antipolar orthorhombic (Pbca) ZrO2 with Al on 12.5% of the cation sites and W on 6.25% of the cation sites, stress-free, one quasi-random Zr26Al4W2O64 cell | r2SCAN+rVV10 | effective coordination number of Al: 5.4 | mean bond length of Al: 1.964 Å | effective coordination number of Zr: 6.7 | mean bond length of Zr: 2.140 Å | effective coordination number of W: 6.3 | mean bond length of W: 1.964 Å
Al₀.₆₇Sc₀.₃₃N with dual cation substitution by Ca (8.33%) and Si (8.33%) in the layered-hexagonal (h-BN-type) phase, layers held planar, stress-free, one quasi-random Al24Sc16Si4Ca4N48 cell | r2SCAN+rVV10 | effective coordination number of Al: 4.4 | mean bond length of Al: 1.981 Å | effective coordination number of Sc: 4.7 | mean bond length of Sc: 2.117 Å | effective coordination number of Si: 4.0 | mean bond length of Si: 1.823 Å
AlN with dual cation substitution by Be (8.33%) and Zr (8.33%) in the layered-hexagonal (h-BN-type) phase, layers held planar, stress-free, one quasi-random Al40Be4Zr4N48 cell | r2SCAN+rVV10 | effective coordination number of Al: 4.4 | mean bond length of Al: 1.940 Å | effective coordination number of Be: 3.6 | mean bond length of Be: 1.855 Å | effective coordination number of Zr: 4.7 | mean bond length of Zr: 2.071 Å
Al,V:HfO₂, orthorhombic Pbcn, 9.38% Al + 9.38% V on cation sites, stress-free, one quasi-random Hf26Al3V3O64 cell | r2SCAN+rVV10 | effective coordination number of Al: 5.3 | mean bond length of Al: 1.920 Å | effective coordination number of Hf: 5.7 | mean bond length of Hf: 2.070 Å | effective coordination number of V: 4.6 | mean bond length of V: 1.827 Å
AlN with dual cation substitution by Ca (16.7%) and Zr (16.7%) in the layered-hexagonal (h-BN-type) phase, layers held planar, clamped to the wurtzite phase's (0001) plane at +2% biaxial strain, one quasi-random Al32Ca8Zr8N48 cell | r2SCAN+rVV10 | effective coordination number of Al: 3.7 | mean bond length of Al: 1.903 Å | effective coordination number of Ca: 4.6 | mean bond length of Ca: 2.235 Å | effective coordination number of Zr: 4.4 | mean bond length of Zr: 2.083 Å